According to hybrid DFT (HSE06), a neutral vacant Zn site (Va_Zn) (site 2 of 4) in Zn₆S₅Te (space group R3) (24-atom cell) has a theoretical E_gap (HOMO-LUMO) of 0.000 eV.

At the DFT (r2SCAN) level, the SrCoRuGe₂(100) surface (space group I4̄m2) (6.2 Å film) shows an average nearest-neighbour interatomic distance of 2.511 Å, a film thickness (nucleus to nucleus) of 4.489 Å and a minimum atomic pair distance r_min of 2.288 Å.

At the hybrid DFT (HSE06) level, a neutral vacant Zn site (Va_Zn) (site 1 of 3) in Sc₄IrZn₃ (space group P4/mmm) (32-atom cell) shows a N(E) within ~0.4 eV of E_F of 0.476 states/eV per atom.

According to HSEsol, a two-dimensional crystal of LaTlI (space group P3̄m1) (1 layer) has an IP of 4.31 eV.

According to MGGAC, the neutral Ni self-interstitial (Niᵢ) in Ni₅GaSe₈ (space group I4̄m2) (28-atom cell) has a N(E) within ~0.4 eV of E_F of 0.638 states/eV per atom.

According to DFT (PBEsol), ScPd3Au3 (space group R-3) has a frequency of the lowest Γ-point optical mode (negative values denote imaginary frequencies) of 68.21 cm⁻¹.

According to DFT (r2SCAN), a neutral vacant Ti site (Va_Ti) (site 2 of 2) in Ti₃PtSe₆ (space group R3̄) (30-atom cell) has a N(E) within ~0.4 eV of E_F of 0.505 states/eV per atom.

At the BEEF-vdW level, RhCoNiAl3 (space group P4mm) (remark: doubtful: it includes the strain energy of another functional's geometry) shows a formation energy per atom of -0.76 eV/atom.

According to DFT (PBEsol), a neutral Te vacancy in Cu2GeSeTe2 (space group Cmc21) (36-atom cell, from the pure elements) (remark: doubtful: it relaxed to a cell whose proportions differ from the given one's by over 8%) has a defect formation enthalpy ΔH_f of 1.37 eV.

At the rev-vdW-DF2 level, the CaAu₂Al(112̄0) surface (space group R3̄m) (6.7 Å film) (remark: doubtful: it includes the strain energy of another functional's geometry) shows a γ_surf of 1.01 J m⁻².

According to rev-vdW-DF2, Cd substituting for Sb in Nb5Ge2Sb (space group Fmmm) (1 in 4) has a N(E) within ~0.4 eV of E_F of 0.517 states/eV per atom.

According to WC, the HfZrO(112̄0) surface (space group P3m1) (4.8 Å film) has a N(E) within ~0.2 eV of E_F of 0.760 states/eV per atom.

At the N12 level, Pb substituting for Cu (site 1 of 2) in Cu4Ga3AlO8 (space group P2/m) (1 in 8) (remark: doubtful) shows a theoretical widest gap in the density of states around E_F of 0.562 eV.

According to hybrid DFT (HSE06), the RbZnI₃(001) surface (space group C2/m) (5.8 Å film) has a theoretical lowest direct band-gap energy E_dir of 4.764 eV.

According to DFT (r2SCAN), a neutral vacant Al site (Va_Al) (site 3 of 6) in RuCu₃Al₆ (space group P3m1) (30-atom cell, from the pure elements) has a defect formation enthalpy ΔH_f of 3.02 eV.

At the PET-OMat-S (machine-learned potential) level, the (010) surface of FeTi2Si2 (space group C2/m) (7.5 Å film) shows a γ_surf of 2.31 J m⁻².

According to DFT (PBEsol), a thin film exposing the (001) face of VMo (about 12 Å thick ({100} on the underlying cubic axes)) has a N(E) within ~0.2 eV of E_F of 1.284 states/eV per atom.

At the optB88-vdW level, a neutral Sb vacancy (site 2 of 2) in Ba8Sb5Te (space group I-4) (28-atom cell, from the pure elements) (remark: doubtful: it includes the strain energy of another functional's geometry) shows a defect formation enthalpy ΔH_f of 1.94 eV.

According to r2SCAN+SOC, Ca₂AuGe₂ (space group C2/m) has a N(E) within ~0.4 eV of E_F of 0.279 states/eV per atom.

According to hybrid DFT (HSE06), the Mg₂ZnTe₃(010) surface (space group Cc) (6.7 Å film) has a theoretical lowest direct band-gap energy E_dir of 2.868 eV.

According to DFT (PBEsol), Fe substituting for Mn in CaMnF6 (space group Fm-3m) (1 in 4) has a total spin moment m_s of the cell of 13 μ_B and a largest atomic spin magnetic moment of 3.287 μ_B.

According to DFT (r2SCAN), Ni at the Zn position (Ni_Zn) (next to 4 Al, 4 Hf and 4 Zn) in Hf₂Zn₃Al₃ (space group Pmmm) (1 in 12) has an a-axis lattice constant of 4.016 Å, a unit-cell edge length b of 4.023 Å, a c-axis lattice parameter of 7.982 Å, an average distance from the dopant site to its 12 nearest neighbors of 2.781 Å and a ΔV_atom/V_atom of -0.681 %.

According to hybrid DFT (HSE06), a neutral N vacancy in NiN2S2 (space group C2/m) (35-atom cell) (remark: doubtful) has a theoretical widest gap in the density of states around E_F of 0.506 eV, a total spin moment m_s of the cell of 0.000 μ_B and a largest atomic spin magnetic moment of 0.001 μ_B.

According to SevenNet-l3i5 (machine-learned potential), Ta₂RuCoNi₄ (space group Cmmm) has a formation energy per atom of -0.32 eV/atom.